Simulation summary

[DD-PBE0 on HSE06 geometries] C (carbon) (#227), Mg–Be defect pair (Mg_C–Be_C), charge -1, spin 1/2, about Cs symmetry, nucleus: C with 4 C at 1.50 to 1.55 Å, 1.5 Å from the atom with the most spin, mean of 2 alike: ¹³C Fermi contact term a = -11.5 MHz, ¹³C anisotropic hyperfine parameter b (A∥ = a + 2b) = 2.11 MHz, net unpaired spin inside the atomic Voronoi polyhedron = 0.006 electrons
[r2SCAN ΔSCF on r2SCAN+rVV10 geometries] α-cristobalite SiO₂(101) surface with 4.9 single silanol groups per nm², C atom (in C4H10BO2; bonded to 3 H and C; one of 2 alike) of the adsorbed product of the step O-H* + B(OEt)3 → O-B(OEt)2* + EtOH, coverage 0.61 per nm² (remark: not checked against measurements; the product may have lower forms): core-level C 1s binding-energy shift (relative to C bonded to 3 H and C in gaseous B(OEt)3) = -0.20 eV, initial-state part of the C 1s shift (relative to C bonded to 3 H and C in gaseous B(OEt)3) = 0.42 eV, final-state (screening) part of the C 1s shift (relative to C bonded to 3 H and C in gaseous B(OEt)3) = -0.62 eV